1. gaseous P(SiH3)2, name: bis(silyl)phosphorus: ωB97X-D3(BJ) net Hirshfeld charge on the P atom -0.08 e, Hirshfeld charge on each silyl ligand 0.04 e, Hirshfeld ρ<sub>s</sub>(P) 0.80, Hirshfeld spin population on each silyl ligand 0.10
2. gaseous PCl2(SMe), name: dichloro(methanethiolato)phosphine: ωB97X-D3(BJ) net Hirshfeld charge on the P atom 0.18 e, charge on each chlorine atom by Hirshfeld partitioning -0.09 e, Hirshfeld charge on the methanethiolato ligand 0.00 e
3. gaseous P(tBu)⁻, doublet, anion of: (tert-butyl)phosphorus: ωB97X-D3(BJ) net Hirshfeld charge on the P atom -0.59 e, total Hirshfeld charge of the C(CH₃)₃ moiety -0.41 e, Hirshfeld ρ<sub>s</sub>(P) 0.87, Hirshfeld spin population on the tert-butyl ligand 0.13
4. gaseous PHBr2⁺, doublet, cation of: dibromophosphine: ωB97X-D3(BJ) net Hirshfeld charge on the P atom 0.40 e, net Hirshfeld charge on the H atom 0.10 e, charge on each bromine atom by Hirshfeld partitioning 0.25 e, Hirshfeld ρ<sub>s</sub>(P) 0.56, Hirshfeld ρ<sub>s</sub>(H) 0.06, per-atom Br Hirshfeld spin population 0.19
5. gaseous PEt⁺, doublet, cation of: ethylphosphorus: ωB97X-D3(BJ) net Hirshfeld charge on the P atom 0.51 e, Hirshfeld fragment charge of C2H5 0.49 e, Hirshfeld ρ<sub>s</sub>(P) 0.86, spin population (Hirshfeld) of the ethyl fragment 0.14
6. gaseous P(NH2)2⁻, singlet, anion of: diamidophosphorus: ωB97X-D3(BJ) net Hirshfeld charge on the P atom -0.47 e, Hirshfeld charge on each NH2 ligand -0.27 e
7. gaseous PH2(SiH3)⁻, doublet, anion of: (silyl)phosphine: ωB97X-D3(BJ) (remark: the ion is at best metastable) net Hirshfeld charge on the P atom -0.32 e, Hirshfeld charge on each terminal H atom bonded to the central P -0.05 e, net Hirshfeld charge of the SiH3 fragment -0.58 e, Hirshfeld ρ<sub>s</sub>(P) 0.35, Hirshfeld ρ<sub>s</sub> per terminal H at the central P 0.01, Hirshfeld spin population on the SiH₃ ligand 0.62
8. gaseous P(vinyl)3⁺, doublet, cation of: trivinylphosphine: ωB97X-D3(BJ) net Hirshfeld charge on the P atom 0.42 e, least positive Hirshfeld charge on one vinyl ligand 0.18 e, most positive Hirshfeld charge on one vinyl ligand 0.20 e, Hirshfeld ρ<sub>s</sub>(P) 0.53, lowest Hirshfeld spin population on one vinyl ligand 0.07, highest Hirshfeld spin population on one vinyl ligand 0.20
9. gaseous P(OH)2, name: dihydroxophosphorus: ωB97X-D3(BJ) net Hirshfeld charge on the P atom 0.17 e, Hirshfeld charge of the least positive hydroxo (OH) ligand -0.09 e, maximum OH ligand charge (Hirshfeld) -0.08 e, Hirshfeld ρ<sub>s</sub>(P) 0.78, Hirshfeld spin population ρ<sub>s</sub> of each hydroxo group 0.11
10. gaseous PH(CF3)⁻, singlet, anion of: hydrido(trifluoromethyl)phosphorus: ωB97X-D3(BJ) net Hirshfeld charge on the P atom -0.53 e, net Hirshfeld charge on the H atom -0.07 e, q<sub>Hirshfeld</sub>(CF3) -0.40 e
11. gaseous PO2H⁻, doublet, anion of: hydridodioxophosphorus: ωB97X-D3(BJ) net Hirshfeld charge on the P atom 0.09 e, charge on each oxygen atom by Hirshfeld partitioning -0.51 e, net Hirshfeld charge on the H atom -0.07 e, Hirshfeld ρ<sub>s</sub>(P) 0.55, per-atom O Hirshfeld spin population 0.17, Hirshfeld ρ<sub>s</sub>(H) 0.11
12. gaseous PO2Br⁻, doublet, anion of: bromodioxophosphorus: ωB97X-D3(BJ) net Hirshfeld charge on the P atom 0.23 e, charge on each oxygen atom by Hirshfeld partitioning -0.45 e, net Hirshfeld charge on the Br atom -0.34 e, Hirshfeld ρ<sub>s</sub>(P) 0.49, per-atom O Hirshfeld spin population 0.15, Hirshfeld ρ<sub>s</sub>(Br) 0.21
13. gaseous PCl5⁺, doublet, in loosely held pieces, cation of: phosphorus pentachloride: ωB97X-D3(BJ) net Hirshfeld charge on the P atom 0.40 e, least positive Hirshfeld partial charge among the chlorine atoms 0.03 e, maximum Cl partial atomic charge (Hirshfeld) 0.14 e, Hirshfeld ρ<sub>s</sub>(P) 0.00, lowest Hirshfeld atomic spin density among the Cl atoms 0.00, maximum Hirshfeld net spin (α − β) at any one chlorine centre 1
14. gaseous PF3⁺, doublet, cation of: phosphorus trifluoride: ωB97X-D3(BJ) net Hirshfeld charge on the P atom 0.89 e, charge on each fluorine atom by Hirshfeld partitioning 0.04 e, Hirshfeld ρ<sub>s</sub>(P) 0.69, per-atom F Hirshfeld spin population 0.10